When a Pt-for-Ag substitution in tetragonal Ni3AgCu2Sn2 (#115) (on 1 of 4 sublattice sites) is calculated with SCAN+rVV10, the electronic density of states near the Fermi level (within about 0.4 eV) is 0.491 states/eV per atom.

We ran GGA-PBEsol on a Ge-for-Al substitution (next to 6 Al, 4 Ni and 4 Ru) in tetragonal RuRhNiAl3 (#99) (on 1 of 12 sublattice sites) and found that its electronic density of states near the Fermi level (within about 0.4 eV) is 0.316 states/eV per atom.

We ran GGA-PBEsol on orthorhombic InMnTiS3 (#63) (remark: not the ground state) and found that its electronic density of states near the Fermi level (within about 0.4 eV) is 0.552 states/eV per atom, its spin polarization P close to the Fermi level is -31.43 % and its largest local spin magnetic moment μ_spin is 2.678 Bohr magnetons.

When anti-CdI2-type Ti2O (P-3m1) is calculated with r2SCAN+SOC, the electronic density of states near the Fermi level (within about 0.4 eV) is 0.356 states/eV per atom.